Calculated properties

disodium metasilicate (Cmc2₁, No. 36) / r²SCAN+D4 (remark: doubtful) / hole effective mass mh* harmonically averaged over directions: 3.275 m0
TaNbO5 (Pm), +1% uniaxial strain along [001] / DFT-LDA / hole effective mass mh* harmonically averaged over directions: 1.948 m0 / E(ε) − E(0): 0.539 meV per atom / uniaxial stress (tension positive): 1.422 GPa